According to r2SCAN with semicore states, an In atom (bonded to 6 O at 2.11 to 2.29 Å) in amorphous In-Ga-Zn oxide (In:Ga:Zn = 3:1:1) (defect-free, quenched sample 4) (remark: such values missed their lab check, which had only other elements; a learned potential made the glass) has an indium-115 quadrupolar coupling C_Q of 142 MHz.